We ran PBEsol on a neutral W-on-Ta antisite (W$_{\mathrm{Ta}}$) (next to 12 Co, 3 Ta and 1 W) in Ta$_2$NbWCo$_8$ [P3m1, #156] (simulation box of 36 atoms) and found that its density of states within about 0.4 eV of the Fermi level is 1.470 states/eV per atom, its net spin moment of the cell is 0.000 μB, its largest spin moment on one atom is 0.000 μB and its spin polarisation near the Fermi level is -11.14 %.